According to harmonic transition-state theory on r2SCAN+rVV10//rev-vdW-DF2, the reaction Hf(NH3)Cl2* → Hf(NH2)Cl2* + H* on Hf/N-terminated HfN(100) (remark: the same calculation in rev-vdW-DF2 missed its lab check on barriers; the program warned about an electronic state; the barrier may be too low, as DFT didn't follow the whole path) has a log10 of the forward rate coefficient in s⁻¹ at 200 °C of 6.7, a log10 of the forward rate coefficient in s⁻¹ at 300 °C of 7.6, a log10 of the forward rate coefficient in s⁻¹ at 400 °C of 8.3 and a log10 of the backward rate constant in site⁻¹ s⁻¹ at 300 °C and unit coverages of -3.4.